DFT results

Task: estimate the r2SCAN+rVV10 result for the reaction AlCl3(py)* + pyridine(g) → AlCl3(py)2* (py = pyridine) at a top Al atom (originally bonded to 3 O) on Al2O3(0001) (α phase, bare surface) (1.37 nm² surface cell) (remark: not checked against measurements; a state may be metastable; crowded by its periodic images).
Answer: reaction energy of the ligand's uptake -0.75 eV

Task: estimate the rev-vdW-DF2//r2SCAN+rVV10 result for the reaction Sc* + F* + Si(CH3)3(OCH3)(g) → Sc(OCH3)* + SiF(CH3)3(g) at a top Sc atom (originally bonded to 6 F) on sixfold-coordinated site on ScF3(100) (1.62 nm² surface cell) (remark: not checked against measurements).
Answer: reaction energy of the ligand's uptake -0.17 eV

Task: estimate the rev-vdW-DF2//r2SCAN+rVV10 result for the reaction Li* + F* + CH3COOH(g) → Li(CH3COO)* + HF(g) at a top Li atom (originally bonded to 5 F) on LiF(100) facet (1.18 nm² surface cell) (remark: not checked against measurements).
Answer: reaction energy of the ligand's uptake 0.62 eV

Q: What does r2SCAN+rVV10 give for the reaction Ga* + NMe3(g) → Ga(NMe3)* at a top Ga atom (originally bonded to 5 F) on GaF3(01-12) (5-fold-coordinated site) (2.01 nm² surface cell) (remark: not checked against measurements)?
A: The reaction energy of the ligand's uptake is -2.11 eV.

Q: What does RPBE//r2SCAN+rVV10 give for the reaction Ba(NMe2)* + F* + Ga(NMe2)3(g) → Ba(NMe2)2* + GaF(NMe2)2(g) at a top Ba atom (originally bonded to 7 F) on BaF2(111) facet (1.48 nm² surface cell) (remark: not checked against measurements)?
A: The reaction energy of the ligand's uptake is 1.74 eV.

Q: What does HSE06-D3(BJ)//r2SCAN+rVV10 give for the reaction Y* + F* + HNMe2(g) → Y(NMe2)* + HF(g) at a top Y atom (originally bonded to 3 O and 3 F) on fluorinated bixbyite Y2O3(111) with 3.1 F/nm² (1.94 nm² surface cell) (remark: not checked against measurements)?
A: The reaction energy of the ligand's uptake is 1.88 eV.

Q: What does rev-vdW-DF2//r2SCAN+rVV10 give for the reaction Ag* + Cl* + Hhfac(g) → Ag(hfac)* + HCl(g) at a top Ag atom (originally bonded to 4 Cl) on AgCl(100) (1.81 nm² cell) (remark: not checked against measurements; includes a rearrangement of the surface; the whole slab distorted, so it may not be the real surface)?
A: The reaction energy of the ligand's uptake is 0.84 eV.

Q: What does r2SCAN+rVV10 give for the reaction Hf(hfac)3* + F* + Hhfac(g) → Hf(hfac)4* + HF(g) at a top Hf atom (originally bonded to 6 F) on HfF4(-111) facet (1.78 nm² surface cell) (remark: not checked against measurements; a state may be metastable)?
A: The reaction energy of the ligand's uptake is 1.39 eV.

Task: estimate the r2SCAN+rVV10 result for the reaction Cu(py)* + pyridine(g) → Cu(py)2* (py = pyridine) at a top Cu atom (originally bonded to 3 Cl) on CuCl(110) facet (1.60 nm² surface cell) (remark: not checked against measurements; the whole slab distorted, so it may not be the real surface).
Answer: reaction energy of the ligand's uptake -1.00 eV

Task: estimate the r2SCAN+rVV10 result for the reaction Mg(SCH3)* + CH3SH(g) → Mg(SCH3)2* + H* (on O) at a top Mg atom (originally bonded to 5 O) on pristine MgO(100) surface (1.41 nm² surface cell) (remark: not checked against measurements; a state may be metastable).
Answer: reaction energy of the ligand's uptake -0.21 eV

Q: What does rev-vdW-DF2//r2SCAN+rVV10 give for the reaction Y(hfac)2* + F* + Hhfac(g) → Y(hfac)3* + HF(g) at the added Y atom (originally bonded to 6 F) on YF3(010) with one added YF3 unit (1.66 nm² cell) (remark: not checked against measurements)?
A: The reaction energy of the ligand's uptake is -0.02 eV.

Task: estimate the RPBE//r2SCAN+rVV10 result for the reaction Al(HCOO)* + F* + HCOOH(g) → Al(HCOO)2* + HF(g) at a top Al atom (originally bonded to 6 F) on α-AlF3(01-12), six-coordinated site (1.92 nm² surface cell) (remark: not checked against measurements; a state may be metastable).
Answer: reaction energy of the ligand's uptake 0.45 eV

Task: estimate the r2SCAN+rVV10 result for the reaction Hf(acac)* + F* + Hacac(g) → Hf(acac)2* + HF(g) at a top Hf atom (originally bonded to 6 F) on HfOF2 in the amorphous phase (1.39 nm² surface cell) (remark: not checked against measurements; a state may be metastable; one site of one small amorphous model).
Answer: reaction energy of the ligand's uptake -0.34 eV

Task: estimate the r2SCAN+rVV10 result for the reaction Cu* + Cl* + Hacnac(g) → Cu(acnac)* + HCl(g) (acnac = 4-iminopent-2-en-2-olate) at a top Cu atom (originally bonded to 4 Cl) on CuCl2(001) facet (1.67 nm² surface cell) (remark: not checked against measurements; a lower magnetic state may exist).
Answer: reaction energy of the ligand's uptake 0.96 eV

Q: What does ωB97M-V//r2SCAN+rVV10 give for the reaction Zr(NMe2)* + F* + HNMe2(g) → Zr(NMe2)2* + HF(g) at a top Zr atom (originally bonded to 6 F; already out on the surface, 6.4 Å from its lattice site) on fluorinated monoclinic ZrO2(-111) surface at a F coverage of 18.0 nm⁻² (1.33 nm² cell of a rebuilt version of the surface) (remark: not checked against measurements; includes a rearrangement of the surface; the surface has many rebuilt forms, and lower ones may exist; the surface is metastable, as it has a lower form)?
A: The reaction energy of the ligand's uptake is 0.96 eV.

Q: What does r2SCAN+rVV10 give for the reaction Ni(NH3)* + NH3(g) → Ni(NH3)2* at a top Ni atom (originally bonded to 5 F) on NiF2(110) facet (1.20 nm² surface cell) (remark: not checked against measurements)?
A: The reaction energy of the ligand's uptake is -0.13 eV.

Q: What does HSE06-D3(BJ)//r2SCAN+rVV10 give for the reaction Ga(acac)* + Hacac(g) → Ga(acac)2* + H* (on O) at a top Ga atom (originally bonded to 3 O) on clean β-Ga2O3(010) (1.37 nm² surface cell) (remark: not checked against measurements; a state may be metastable; crowded by its periodic images; the surface is metastable, as it has a lower form)?
A: The reaction energy of the ligand's uptake is -2.23 eV.

Task: estimate the HSE06-D3(BJ)//r2SCAN+rVV10 result for the reaction Co* + DME(g) → Co(DME)* (DME = 1,2-dimethoxyethane) at the added Co atom (originally bonded to 4 Cl) on CoCl2(10-14) with one added CoCl2 unit (1.49 nm² cell) (remark: not checked against measurements).
Answer: reaction energy of the ligand's uptake -1.70 eV

Q: What does RPBE//r2SCAN+rVV10 give for the reaction Sn(CF3COO)3* + F* + CF3COOH(g) → Sn(CF3COO)4* + HF(g) at a top Sn atom (originally bonded to 6 F) on SnF4(001) (1.65 nm² cell) (remark: not checked against measurements; a state may be metastable)?
A: The reaction energy of the ligand's uptake is 1.26 eV.

Task: estimate the HSE06-D3(BJ)//r2SCAN+rVV10 result for the reaction Al* + F* + HCOOH(g) → Al(HCOO)* + HF(g) at a top Al atom (originally bonded to 3 N and 3 F) on AlN (0001) slab carrying 0.75 F per top Al (1.33 nm² surface cell) (remark: not checked against measurements; the polar slab has an unscreened field).
Answer: reaction energy of the ligand's uptake -1.69 eV

Q: What does RPBE//r2SCAN+rVV10 give for the reaction Ga(OCH3)2* + F* + Si(CH3)3(OCH3)(g) → Ga(OCH3)3* + SiF(CH3)3(g) at a top Ga atom (originally bonded to 3 N and 3 F) on GaN (0001) slab carrying 0.75 F per top Ga (1.40 nm² surface cell) (remark: not checked against measurements; a state may be metastable; the polar slab has an unscreened field)?
A: The reaction energy of the ligand's uptake is -0.41 eV.

Q: What does HSE06-D3(BJ)//r2SCAN+rVV10 give for the reaction CrCl* + F* + SiCl4(g) → CrCl2* + SiFCl3(g) at a top Cr atom (originally bonded to 5 F) on CrF3(01-12) (5-fold-coordinated site) (1.27 nm² surface cell) (remark: not checked against measurements; a state may be metastable)?
A: The reaction energy of the ligand's uptake is -0.16 eV.

Q: What does HSE06-D3(BJ)//r2SCAN+rVV10 give for the reaction La(OH)* + Cl* + H2O(g) → La(OH)2* + HCl(g) at a top La atom (originally bonded to 8 Cl) on LaCl3(10-10) (1.96 nm² cell) (remark: not checked against measurements)?
A: The reaction energy of the ligand's uptake is 0.43 eV.

Q: What does rev-vdW-DF2//r2SCAN+rVV10 give for the reaction Sn(C2H5)* + F* + C2H6(g) → Sn(C2H5)2* + HF(g) at a top Sn atom (originally bonded to 5 O and 1 F) on fluorinated rutile SnO2(110), with 9.3 F per nm² (1.29 nm² cell) (remark: not checked against measurements; a state may be metastable; sensitive to the slab's thickness)?
A: The reaction energy of the ligand's uptake is 2.77 eV.